Simulation summary

According to r2SCAN, an O atom (bonded to 1 Ga and 3 Zn; 2.94 Å from the defect) at an O vacancy holding two H (charge 0; as two H on metals; the missing O was bonded to 2 In, 1 Ga and 1 Zn; nearest metals In at 2.1 Å, Zn at 2.2 Å, Ga at 2.3 Å, In at 2.6 Å and Zn at 3.0 Å) in amorphous InGaZnO4 (remark: such values missed their lab check; a learned potential made the glass) has a quadrupole coupling C_Q of ¹⁷O of 4.56 MHz and a field-gradient asymmetry η of 0.60.
According to LAK on r2SCAN geometries, an O atom (of a hydroxyl; neighbours Zn at 1.99 Å (which has 4 O), Zn at 2.00 Å (4 O), Zn at 2.08 Å (4 O); H at 0.977 Å; 0.98 Å from the defect) at interstitial H (charge +1; as a hydroxyl; nearest metals Zn at 2.5 Å, Zn at 2.5 Å, Zn at 2.5 Å, Zn at 2.6 Å and Zn at 2.7 Å) in a-In-Zn-O (cation ratio In:Zn = 1:5) (remark: such values missed their lab check; a learned potential made the glass) has a quadrupole coupling C_Q of ¹⁷O of -5.89 MHz and a field-gradient asymmetry η of 0.25.
According to HSE06 on r2SCAN geometries, an O atom (bonded to 1 Ga and 2 Zn; 2.54 Å from the defect) at interstitial H (charge -1; as H on metal; nearest metals Zn at 1.7 Å, In at 1.9 Å, Zn at 2.8 Å, Zn at 2.9 Å and Zn at 3.2 Å) in amorphous In-Ga-Zn-O (In:Ga:Zn = 1:3:6) (remark: such values missed their lab check; a learned potential made the glass; usually not the lowest form at this charge) has a quadrupole coupling C_Q of ¹⁷O of 4.81 MHz.
At the r2SCAN with semicore states level, an O atom (bonded to 3 Ga at 1.85 to 1.92 Å) (the lower in coupling of 2 such) in non-crystalline Ga2O3 (defect-free, quenched sample 4) (remark: such values missed their lab check; a learned potential made the glass) shows a quadrupole coupling C_Q of ¹⁷O of 5.74 MHz.
At the r2SCAN level, an O atom (bonded to 1 In and 2 Ga at 1.85 to 2.15 Å) in amorphous In-Ga-Zn-O (In:Ga:Zn = 2:2:1) (defect-free, quenched sample 3) (remark: such values missed their lab check; a learned potential made the glass) shows a quadrupole coupling C_Q of ¹⁷O of 4.10 MHz and a field-gradient asymmetry η of 0.35.
According to LAK on r2SCAN geometries, an O atom (bonded to 2 In and 1 Ga; 2.94 Å from the defect) at interstitial H (charge +1; as a hydroxyl; nearest metals Ga at 2.4 Å, In at 2.7 Å, In at 2.8 Å, Ga at 2.9 Å and Zn at 3.0 Å) in amorphous In-Ga-Zn-O (In:Ga:Zn = 2:1:1) (remark: such values missed their lab check; a learned potential made the glass) has a quadrupole coupling C_Q of ¹⁷O of 4.78 MHz.
According to r2SCAN with semicore states, an O atom (bonded to 3 In and 1 Zn at 1.91 to 2.22 Å) in amorphous In-Ga-Zn-O (In:Ga:Zn = 10:1:1) (defect-free, quenched sample 3) (remark: such values missed their lab check; a learned potential made the glass) has a quadrupole coupling C_Q of ¹⁷O of 1.78 MHz.
At the r2SCAN level, an O atom (bonded to 1 Ga and 2 Zn; 2.69 Å from the defect) at interstitial H (charge -1; as a hydroxyl; nearest metals Ga at 2.3 Å, Zn at 2.5 Å, Ga at 2.8 Å, Zn at 2.8 Å and Ga at 2.9 Å) in amorphous In-Ga-Zn oxide (In:Ga:Zn = 1:3:2) (remark: such values missed their lab check; a learned potential made the glass; metals trap two of the electrons, and in HSE06 such forms are almost never as stable as charge +1) shows a quadrupole coupling C_Q of ¹⁷O of 5.83 MHz and a field-gradient asymmetry η of 0.52.
According to HSE06 on r2SCAN geometries, an O atom (bonded to 3 In and 2 Zn; to 3 In and 1 Zn without the defect; 3.35 Å from the defect) at an O vacancy (charge 0; the missing O was bonded to 2 In and 2 Zn; nearest metals In at 1.7 Å, Zn at 2.3 Å, In at 2.5 Å, Zn at 2.6 Å and Zn at 3.1 Å) in a-In-Zn-O (cation ratio In:Zn = 1:3) (remark: such values missed their lab check; a learned potential made the glass; it may ionize in a larger cell; includes a lasting rearrangement of the glass) has a quadrupole coupling C_Q of ¹⁷O of 4.88 MHz.
According to r2SCAN with semicore states, an O atom (bonded to 1 In, 1 Ga and 2 Zn at 1.89 to 2.19 Å) in amorphous In-Ga-Zn-O (In:Ga:Zn = 2:1:2) (defect-free, quenched sample 4) (remark: such values missed their lab check; a learned potential made the glass) has a quadrupole coupling C_Q of ¹⁷O of 3.36 MHz.
According to LAK on r2SCAN geometries, an O atom (bonded to 1 In and 3 Zn at 1.98 to 2.08 Å) in amorphous In-Ga-Zn-O (In:Ga:Zn = 4:2:3) (defect-free, quenched sample 2) (remark: such values missed their lab check; a learned potential made the glass; the sign means little, as η is near 1) has a quadrupole coupling C_Q of ¹⁷O of 2.12 MHz.
According to LAK on r2SCAN geometries, an O atom (bonded to 2 In and 1 Ga; 3.09 Å from the defect) at an O vacancy (charge 0; the missing O was bonded to 2 In, 1 Ga and 1 Zn; nearest metals Zn at 1.7 Å, Ga at 1.7 Å, In at 2.6 Å, In at 3.0 Å and In at 3.7 Å) in amorphous In-Ga-Zn-O (In:Ga:Zn = 3:2:1) (remark: such values missed their lab check; a learned potential made the glass) has a quadrupole coupling C_Q of ¹⁷O of 5.01 MHz.
According to HSE06 on r2SCAN geometries, an O atom (bonded to 1 In, 1 Ga and 2 Zn; 3.82 Å from the defect) at interstitial H (charge -1; as H on metal; nearest metals In at 1.8 Å, Zn at 1.9 Å, In at 2.7 Å, Zn at 2.8 Å and Zn at 3.6 Å) in amorphous In-Ga-Zn-O (In:Ga:Zn = 5:1:3) (remark: such values missed their lab check; a learned potential made the glass; usually not the lowest form at this charge; the sign means little, as η is near 1) has a quadrupole coupling C_Q of ¹⁷O of 2.54 MHz.
According to HSE06 on r2SCAN geometries, an O atom (bonded to 1 In and 2 Ga at 1.82 to 2.13 Å) in amorphous In-Ga-Zn-O (In:Ga:Zn = 3:1:1) (defect-free, quenched sample 1) (remark: such values missed their lab check; a learned potential made the glass) has a quadrupole coupling C_Q of ¹⁷O of 3.97 MHz.
At the LAK on r2SCAN geometries level, an O atom (bonded to 2 In and 1 Ga; 2.86 Å from the defect) at an O vacancy (charge 0; the missing O was bonded to 1 Ga and 3 Zn; nearest metals Ga at 1.4 Å, Zn at 1.7 Å, Zn at 2.0 Å, Zn at 2.2 Å and In at 2.9 Å) in amorphous In-Ga-Zn-O (In:Ga:Zn = 1:1:2) (remark: such values missed their lab check; a learned potential made the glass) shows a quadrupole coupling C_Q of ¹⁷O of 4.75 MHz.
According to HSE06 on r2SCAN geometries, an O atom (bonded to 3 In; 3.18 Å from the defect) at an O vacancy holding one H (charge -1; as H on metal; the missing O was bonded to 3 In; nearest metals In at 1.4 Å, In at 1.9 Å, In at 2.3 Å, In at 3.1 Å and In at 3.8 Å) in non-crystalline In2O3 (remark: such values missed their lab check; a learned potential made the glass; metals trap two of the electrons, and in HSE06 such forms are almost never as stable as charge +1) has a quadrupole coupling C_Q of ¹⁷O of 4.75 MHz.
According to LAK on r2SCAN geometries, an O atom (bonded to 3 In and 1 Ga; 2.73 Å from the defect) at an O vacancy holding two H (charge +2; as one H on metal and a hydroxyl; the missing O was bonded to 4 In; nearest metals In at 2.1 Å, In at 2.2 Å, In at 2.3 Å, In at 2.6 Å and In at 3.6 Å) in amorphous In-Ga oxide (In:Ga = 2:1) (remark: such values missed their lab check; a learned potential made the glass) has a quadrupole coupling C_Q of ¹⁷O of 2.53 MHz.
At the LAK on r2SCAN geometries level, an O atom (bonded to 3 In and 1 Zn; 3.21 Å from the defect) at interstitial H (charge -1; as a hydroxyl; nearest metals Ga at 2.5 Å, In at 2.6 Å, In at 2.7 Å, Ga at 2.8 Å and In at 3.1 Å) in amorphous In-Ga-Zn oxide (In:Ga:Zn = 4:1:1) (remark: such values missed their lab check; a learned potential made the glass; metals trap two of the electrons, and in HSE06 such forms are almost never as stable as charge +1; includes a lasting rearrangement of the glass) shows a quadrupole coupling C_Q of ¹⁷O of 1.83 MHz.
According to r2SCAN with semicore states, an O atom (bonded to 3 In and 1 Zn at 2.11 to 2.56 Å) in amorphous In-Ga-Zn-O (In:Ga:Zn = 3:1:2) (defect-free, quenched sample 4) (remark: such values missed their lab check; a learned potential made the glass) has a quadrupole coupling C_Q of ¹⁷O of 3.86 MHz.
According to LAK on r2SCAN geometries, an O atom (bonded to 1 In and 2 Ga; to 2 In and 2 Ga without the defect; 2.47 Å from the defect) at an O vacancy holding two H (charge 0; as two H on metals; the missing O was bonded to 1 In and 2 Ga; nearest metals Ga at 1.8 Å, In at 2.1 Å, Ga at 2.9 Å, Ga at 3.0 Å and Ga at 3.3 Å) in a-In-Ga-O (cation ratio In:Ga = 1:1) (remark: such values missed their lab check; a learned potential made the glass; includes a lasting rearrangement of the glass) has a quadrupole coupling C_Q of ¹⁷O of 4.96 MHz.
At the HSE06 on r2SCAN geometries level, an O atom (bonded to 1 In and 4 Zn; to 1 In and 3 Zn without the defect; 3.52 Å from the defect) at an O vacancy (charge +2; the missing O was bonded to 2 In, 1 Ga and 1 Zn; nearest metals In at 1.9 Å, Zn at 2.0 Å, Ga at 2.4 Å, In at 2.6 Å and Zn at 3.2 Å) in amorphous In-Ga-Zn-O (In:Ga:Zn = 1:1:4) (remark: such values missed their lab check; a learned potential made the glass) shows a quadrupole coupling C_Q of ¹⁷O of -2.59 MHz.
At the HSE06 on r2SCAN geometries level, an O atom (bonded to 2 Ga and 1 Zn; 3.58 Å from the defect) at interstitial H (charge -1; as H on metal; nearest metals Ga at 1.6 Å, Ga at 2.5 Å, Ga at 2.8 Å, Ga at 3.0 Å and Ga at 3.3 Å) in a-Ga-Zn-O (cation ratio Ga:Zn = 5:1) (remark: such values missed their lab check; a learned potential made the glass; usually not the lowest form at this charge) shows a quadrupole coupling C_Q of ¹⁷O of 6.22 MHz.
According to r2SCAN, an O atom (bonded to 4 Zn at 1.89 to 2.00 Å) in a-In-Zn-O (cation ratio In:Zn = 1:1) (defect-free, quenched sample 1) (remark: such values missed their lab check; a learned potential made the glass) has a quadrupole coupling C_Q of ¹⁷O of 0.94 MHz and a field-gradient asymmetry η of 0.50.
According to LAK on r2SCAN geometries, an O atom (bonded to 1 Ga and 3 Zn; 3.50 Å from the defect) at an O vacancy (charge 0; the missing O was bonded to 2 In and 2 Zn; nearest metals In at 1.6 Å, Zn at 1.8 Å, Zn at 2.1 Å, In at 2.3 Å and Ga at 3.7 Å) in amorphous In-Ga-Zn-O (In:Ga:Zn = 5:1:6) (remark: such values missed their lab check; a learned potential made the glass) has a quadrupole coupling C_Q of ¹⁷O of -2.28 MHz.